Measurements on TiCo (Pm-3m) find a band gap of 0 eV (a metal, no gap). TiCo in No. 123 was studied in DFT-r2SCAN, where its computed bandgap equals 0.00 eV.
Within WC, ordered Ba0.75Sr0.25Po in No. 221 is found to have a computed bandgap of 1.41 eV.
a Sc3AuAl2(110) slab in No. 123 (9.6 Å film) was studied in DFT-r2SCAN, where its computed bandgap equals 0.00 eV.
Within DFT-HSE06, a WRh5(10-10) slab in No. 189 (4.1 Å film) is found to have a computed bandgap of 0.00 eV.